formula	symmetry	system	theory	remark	result
24R-SiC	-	Si interstitial (Si_i)	HSE06	further charges may be stable	(4+/2+) transition level above the valence band 1.07 eV; (4+/2+) transition level below the conduction band 1.54 eV
(001) G-type La2Si2O7 surface	-	outermost layer 2 O, subsurface La and SiO, from the bulk band edges	HSE06	-	electron affinity (EA) 0.9 eV
(100) Ni2Ge3O8 surface	C2/m, No. 12	outermost layer Ni, subsurface 2 O, from the bulk band edges	HSE06	-	electron affinity (EA) 2.3 eV
CdAlAsSe	R3m, No. 160	Se-on-As antisite (SeAs), in the growth that favours it most	r2SCAN+rVV10 with HSE06 band edges	-	formation energy at the VBM for charge state +1 -0.75 eV; formation energy at the VBM for charge state 0 1.24 eV; formation energy at the VBM for charge state -1 3.69 eV
Y2ZnSe4 spinel	-	Se interstitial (Se_i)	HSE06	further charges may be stable	(2+/0) transition level above the valence band 0.33 eV; (2+/0) transition level below the conduction band 0.73 eV
Y3MgC3	Pmma, No. 51	-	r2SCAN+rVV10	-	layer exfoliation energy 165.7 meV/Å^2; energy per atom required to isolate a layer from the bulk 297 meV per atom; monolayer DOS at EF 0.40 per eV per atom; single-layer work function Φ 4.04 eV; net magnetic moment of the monolayer 1.12 μB per formula unit
HfZrO4	Pc, No. 7	complex formed by Mg at the Hf position and Sc at the Hf position (MgHf–ScHf), an ordered alloy	HSE06	-	total spin moment for q = -1 0 μB; total spin moment for q = -3 0 μB
FeAs4	C2221, No. 20	-	r2SCAN with HSE06 band edges	-	p-type pinning level above the valence band edge -0.42 eV; n-type doping limit below the CBM -0.03 eV
LaZn3As3	Pnma	Zr on La's site	DD-RSH-CAM	further charges may be stable	(+/0) donor level above the valence band 0.32 eV; (+/0) donor level below the conduction band 0.00 eV
C14H16CuN6S2	Cmc21	(010) surface, ending in N over 2 H, from the bulk band edges	r2SCAN+rVV10	-	VBM depth below vacuum 5.8 eV
Sr3Al2P4	C2/c	interstitial H, in the growth that favours it most	r2SCAN with HSE06 band edges	-	E_form (EF at midgap) 1.31 eV
polar orthorhombic HfO2	Pca21, No. 29	complex formed by Ta at the Hf position and Zr at the Hf position (TaHf–ZrHf)	r2SCAN	some electrons of Ta_Hf–Zr_Hf(-4) may be the host's own	(3-/4-) transition level above the valence band 4.63 eV
BaLa2ZnS5	I4/mcm, No. 140	Li at the Zn position (LiZn)	r2SCAN with HSE06 band edges	-	zero-phonon line for electron capture in charge state 0 2.13 eV; relaxation energy for electron capture in charge state 0 0.63 eV; mean phonon energy ħω for electron capture at q = 0 24 meV; lower-bound Huang-Rhys factor for capture of an electron by the defect with charge 0 26.4; classical nonradiative multiphonon (NMP) barrier for electron capture in charge state 0 0.88 eV; emission peak energy for radiative electron capture in charge state 0 1.50 eV
GdBiO3	Cm, No. 8	-	r2SCAN	-	distance to the convex hull 72 meV per atom; E_coh 5.43 eV per atom; ρ 7.96 g/cm³; formation energy with SOC -2.385 eV per atom
TiCoSi	Pnma, No. 62	dilute solid solution of arsenic	r2SCAN	it replaces Si	solution enthalpy at the solid solubility limit 0.21 eV; relaxation volume ΔV_rel 1.5 Å³ per solute atom
(In0.625Ga0.375)2O3	R-3c, No. 167	disordered solid solution	HSE06	-	theoretical band gap in the presence of spin-orbit coupling 3.08 eV; theoretical Eg^dir 3.29 eV; theoretical bandgap bowing coefficient b 1.54 eV